Calculated properties

[r2SCAN+SOC] CoPtPd₂Si₅ (#156): volume = 15.2 Å^3/atom